compound & system & functional & remark & ¹⁷O isotropic hyperfine coupling constant [MHz] & ¹⁷O hyperfine principal value (smallest in magnitude) [MHz] & principal ¹⁷O hyperfine coupling constant of intermediate magnitude [MHz] & largest-magnitude principal component of the oxygen-17 hyperfine interaction [MHz] \\
\hline
amorphous In-Ga-Zn oxide (In:Ga:Zn = 1:3:6) & O atom (neighbours Ga at 1.82 Å (which has 4 O), Ga at 1.86 Å (3 O), Zn at 1.99 Å (4 O); 2.97 Å from the defect) at an O vacancy holding one H (charge 0; as H on metal; the missing O was bonded to 1 In, 2 Ga and 1 Zn; nearest metals Ga at 1.7 Å, Ga at 1.9 Å, Zn at 1.9 Å, In at 2.6 Å and Ga at 3.2 Å) & LAK on r²SCAN geometries & not checked against measurements; a learned potential made the glass; this form is never the stable one in HSE06 & -49.5 & -35.3 & -35.4 & -77.8 \\
amorphous InGaZnO4 (cooled at 3 K/ps) & O atom (neighbours Zn at 1.88 Å (which has 3 O), In at 2.10 Å (5 O), In at 2.17 Å (4 O); 4.32 Å from the defect) at an O vacancy holding one H (charge 0; as H on metal; the missing O was bonded to 1 In, 1 Ga and 1 Zn; nearest metals Zn at 1.7 Å, In at 2.0 Å, Ga at 2.4 Å, Ga at 3.4 Å and Ga at 3.6 Å) & DFT (r2SCAN) & not checked against measurements; a learned potential made the glass; this form is never the stable one in HSE06 & -75.0 & -61.0 & -61.0 & -103 \\
amorphous In-Ga oxide (In:Ga = 1:2) & O atom (neighbours Ga at 1.86 Å (which has 3 O), Ga at 1.88 Å (4 O), In at 2.25 Å (6 O); 2.88 Å from the defect) at an O vacancy (charge +1; the missing O was bonded to 1 In and 2 Ga; nearest metals Ga at 1.8 Å, Ga at 1.9 Å, In at 2.0 Å, Ga at 3.0 Å and Ga at 3.3 Å) & DFT (r2SCAN) & not checked against measurements; a learned potential made the glass; this form is never the stable one in HSE06 & -60.1 & -50.3 & -50.6 & -79.3 \\
a-InGaO (In:Ga = 2:1) & O atom (neighbours Ga at 1.90 Å (which has 4 O), In at 2.09 Å (5 O), Ga at 2.15 Å (4 O), In at 2.48 Å (6 O); 2.28 Å from the defect) at an O vacancy (charge +1; the missing O was bonded to 2 In and 2 Ga; nearest metals Ga at 1.8 Å, Ga at 1.9 Å, In at 2.6 Å, In at 2.9 Å and Ga at 3.4 Å) & LAK on r²SCAN geometries & not checked against measurements; a learned potential made the glass; this form is never the stable one in HSE06 & -54.0 & -42.4 & -43.0 & -76.6 \\
a-GaZnO (Ga:Zn = 1:1) & O atom (neighbours Ga at 1.84 Å (which has 4 O), Zn at 1.90 Å (3 O), Zn at 1.93 Å (4 O); 2.9 Å from the defect) at an O vacancy (charge +1; the missing O was bonded to 1 Ga and 2 Zn; nearest metals Ga at 1.6 Å, Zn at 1.9 Å, Zn at 1.9 Å, Zn at 3.4 Å and Zn at 3.5 Å) & LAK on r²SCAN geometries & not checked against measurements; a learned potential made the glass; this form is never the stable one in HSE06 & -51.2 & -45.1 & -45.2 & -63.2 \\
a-In–Ga–Zn–O with cation ratio In:Ga:Zn = 1:1:4 & O atom (neighbours Ga at 1.84 Å (which has 3 O), Zn at 1.96 Å (4 O), Zn at 1.97 Å (4 O), Zn at 2.16 Å (4 O); 2.79 Å from the defect) at an O vacancy (charge +1; the missing O was bonded to 2 Ga and 2 Zn; nearest metals Ga at 1.8 Å, Ga at 1.9 Å, Zn at 2.5 Å, Zn at 2.7 Å and Zn at 3.3 Å) & DFT (r2SCAN) & not checked against measurements; a learned potential made the glass; it may ionize in a larger cell; this form is never the stable one in HSE06 & -52.8 & -43.0 & -43.1 & -72.2 \\
amorphous Ga-Zn oxide (Ga:Zn = 5:1) & O atom (neighbours Ga at 1.84 Å (which has 4 O), Ga at 1.86 Å (4 O), Zn at 2.00 Å (4 O); H at 2.29 Å; 2.3 Å from the defect) at interstitial H (charge 0; as H on metal; nearest metals Zn at 1.9 Å, Ga at 2.2 Å, Ga at 2.8 Å, Ga at 2.9 Å and Ga at 3.0 Å) & HSE06 on r²SCAN geometries & a learned potential made the glass; this form is never the stable one in HSE06 & -53.1 & -39.0 & -39.1 & -81.3 \\
a-In–Ga–Zn–O with cation ratio In:Ga:Zn = 5:1:6 & O atom (neighbours In at 2.23 Å (which has 6 O), In at 2.36 Å (6 O), Zn at 2.38 Å (5 O), In at 2.39 Å (4 O), In at 2.40 Å (6 O); 2.5 Å from the defect) at an O vacancy (charge +1; the missing O was bonded to 2 In and 2 Zn; nearest metals In at 1.7 Å, In at 2.1 Å, Zn at 2.4 Å, Zn at 2.7 Å and Zn at 2.9 Å) & LAK on r²SCAN geometries & not checked against measurements; a learned potential made the glass; it may ionize in a larger cell; this form is never the stable one in HSE06 & -48.5 & -36.8 & -37.2 & -71.4 \\
a-In–Ga–Zn–O with cation ratio In:Ga:Zn = 2:1:1 & O atom (neighbours Ga at 1.84 Å (which has 3 O), In at 2.21 Å (6 O), In at 2.23 Å (5 O); 2.9 Å from the defect) at an O vacancy (charge +1; the missing O was bonded to 1 In, 1 Ga and 1 Zn; nearest metals Ga at 1.6 Å, In at 2.3 Å, Zn at 2.6 Å, Ga at 3.4 Å and Zn at 3.5 Å) & HSE06 on r²SCAN geometries & not checked against measurements; a learned potential made the glass; this form is never the stable one in HSE06 & -34.8 & -23.5 & -23.9 & -56.9 \\
amorphous In-Ga-Zn oxide (In:Ga:Zn = 1:2:1) & O atom (neighbours Ga at 1.86 Å (which has 4 O), Ga at 1.94 Å (5 O), Zn at 1.96 Å (4 O); 3.16 Å from the defect) at an O vacancy (charge +1; the missing O was bonded to 3 Ga; nearest metals Ga at 1.7 Å, Ga at 1.9 Å, Ga at 2.6 Å, Ga at 3.4 Å and Zn at 3.4 Å) & HSE06 on r²SCAN geometries & not checked against measurements; a learned potential made the glass; this form is never the stable one in HSE06 & -34.0 & -22.4 & -22.5 & -57.1 \\
a-In–Ga–Zn–O with cation ratio In:Ga:Zn = 3:1:2 & O atom (neighbours In at 2.14 Å (which has 6 O), In at 2.17 Å (4 O), Zn at 2.20 Å (5 O), In at 2.21 Å (6 O); 3.76 Å from the defect) at an O vacancy holding one H (charge 0; as H on metal; the missing O was bonded to 3 In and 1 Ga; nearest metals In at 2.0 Å, Ga at 2.1 Å, In at 2.2 Å, In at 2.3 Å and Zn at 3.2 Å) & HSE06 on r²SCAN geometries & not checked against measurements; a learned potential made the glass; it may ionize in a larger cell; this form is never the stable one in HSE06 & -38.2 & -28.4 & -28.6 & -57.7 \\
non-crystalline Ga2O3 & O atom (neighbours Ga at 1.85 Å (which has 5 O), Ga at 1.95 Å (5 O), Ga at 2.02 Å (5 O); H at 2.28 Å; 2.28 Å from the defect) at interstitial H (charge 0; as unbonded H; nearest metals Ga at 2.4 Å, Ga at 2.4 Å, Ga at 2.5 Å, Ga at 2.7 Å and Ga at 3.0 Å) & DFT (r2SCAN) & a learned potential made the glass; this form is never the stable one in HSE06 & -28.4 & -14.6 & -15.1 & -55.6 \\
a-In–Ga–Zn–O with cation ratio In:Ga:Zn = 3:2:1 & O atom (neighbours Ga at 1.84 Å (which has 3 O), In at 2.05 Å (6 O), In at 2.28 Å (6 O); 3.01 Å from the defect) at an O vacancy (charge +1; the missing O was bonded to 2 In, 1 Ga and 1 Zn; nearest metals Ga at 2.0 Å, Zn at 2.5 Å, In at 2.7 Å, In at 3.1 Å and In at 3.6 Å) & DFT (r2SCAN) & not checked against measurements; a learned potential made the glass; it may ionize in a larger cell; this form is never the stable one in HSE06 & -59.9 & -52.0 & -52.5 & -75.2 \\
amorphous In-Ga-Zn oxide (In:Ga:Zn = 1:1:2) & O atom (neighbours Ga at 1.81 Å (which has 3 O), Zn at 1.99 Å (4 O), Zn at 2.11 Å (4 O), In at 2.30 Å (6 O); 3.06 Å from the defect) at an O vacancy (charge +1; the missing O was bonded to 1 In and 2 Ga; nearest metals Ga at 1.8 Å, Ga at 1.8 Å, In at 2.3 Å, Zn at 3.1 Å and Ga at 3.4 Å) & LAK on r²SCAN geometries & not checked against measurements; a learned potential made the glass; this form is never the stable one in HSE06 & -26.8 & -17.5 & -17.9 & -45.0 \\
a-InGaO (In:Ga = 3:1) & O atom (neighbours In at 2.07 Å (which has 5 O), In at 2.09 Å (6 O), In at 2.14 Å (5 O); 3.36 Å from the defect) at an O vacancy (charge +1; the missing O was bonded to 1 In and 2 Ga; nearest metals Ga at 1.7 Å, In at 2.1 Å, Ga at 2.1 Å, Ga at 3.2 Å and In at 3.2 Å) & DFT (r2SCAN) & not checked against measurements; a learned potential made the glass; this form is never the stable one in HSE06 & -48.2 & -37.4 & -37.7 & -69.4 \\
a-In–Ga–Zn–O with cation ratio In:Ga:Zn = 2:1:3 & O atom (neighbours Zn at 1.92 Å (which has 4 O), Zn at 1.93 Å (4 O), Zn at 1.94 Å (3 O), Zn at 2.11 Å (5 O); 5.51 Å from the defect) at an O vacancy (charge +1; the missing O was bonded to 3 In and 1 Zn; nearest metals In at 2.3 Å, In at 2.4 Å, Zn at 2.5 Å, In at 2.8 Å and Ga at 3.0 Å) & LAK on r²SCAN geometries & not checked against measurements; a learned potential made the glass; this form is never the stable one in HSE06 & -38.0 & -27.9 & -28.1 & -57.9 \\